Computed values

Compound, System, Method, Remark, Result
amorphous indium gallium zinc oxide with an atomic ratio of In:Ga:Zn = 1:3:2, "O atom (of a hydroxyl; neighbours Zn at 2.00 Å (which has 4 O), Zn at 2.06 Å (4 O), In at 2.26 Å (5 O); H at 1.000 Å; 1.0 Å from the defect) at interstitial H (charge +1; as a hydroxyl; nearest metals Zn at 2.5 Å, In at 2.5 Å, Ga at 2.5 Å, Zn at 2.6 Å and In at 2.7 Å)", LAK ΔSCF on r2SCAN geometries, "a learned potential made the glass; without the cell's charged background, about 0.2 eV higher per unit of positive charge", O 1s core-level binding energy shift relative to the O average in the defect-free film 1.25 eV
amorphous In-Ga-Zn oxide (In:Ga:Zn = 10:1:1), "In atom (bonded to 5 O; 3.96 Å from the defect) at interstitial H (charge -1; as a hydroxyl; nearest metals Ga at 2.4 Å, In at 2.4 Å, Zn at 2.6 Å, In at 2.8 Å and In at 3.1 Å)", r2SCAN, "such values missed their lab check, which had only other elements; a learned potential made the glass; metals trap two of the electrons, and in HSE06 such forms are almost never as stable as charge +1; includes a lasting rearrangement of the glass", ¹¹⁵In quadrupolar coupling constant C_Q 245 MHz; asymmetry ηQ of the quadrupole coupling tensor 0.69